DFT results

* beta-silicon carbide, substitutional Te impurity at the C site, defect charge +2, conc. 1E20 cm-3, temp. 300 K, relaxation-time approx., w/o free-carrier scattering: HSE06 (partly with r2SCAN force constants) + T-matrix and Boltzmann transport (remark: the same calculation in r2SCAN missed its lab check on dopants that give free carriers; the defect's scattering is probably a little low; may not be converged in the phonon mesh) phonon frequency (below which 50% of the heat is carried) 2.6 THz, phonon mean free path (below which 50% of the heat is carried) 660 nm